Calculated properties

HSE06 hybrid DFT run on diamond (C), Mg–H complex (Mg_C–H_i), charge +1, spin 1, about C3v symmetry, nucleus: C with 4 C at 1.47 to 1.56 Å, 1.47 Å from the atom with the most spin, mean of 6 alike finished: carbon-13 contact hyperfine coupling = -7.39 MHz, dipolar part of the ¹³C hyperfine interaction, (A∥ − A_iso)/2 = 1.28 MHz, spin-up minus spin-down electron count in the atom's Voronoi cell = 0.009 electrons, integrated s spin density inside the atomic PAW sphere = -0.002 electrons, PAW-sphere p spin population of the atom = 0.001 electrons
HSE06 hybrid DFT run on 4H-SiC in P63mc, no. 186, Al–Be complex (Al_Si–Be_Si), 4H polytype, charge -1, spin 1, on the hexagonal site of Si and the hexagonal site of Si, about C1 symmetry, nucleus: C with 3 Si at 1.86 to 1.88 Å and 1 Be at 1.90 Å, 3.2 Å from the atom with the most spin (remark: the ground state is unsure) finished: carbon-13 contact hyperfine coupling = 26.3 MHz, dipolar part of the ¹³C hyperfine interaction, (A∥ − A_iso)/2 = 11.2 MHz, spin-up minus spin-down electron count in the atom's Voronoi cell = 0.247 electrons, integrated s spin density inside the atomic PAW sphere = 0.012 electrons, PAW-sphere p spin population of the atom = 0.143 electrons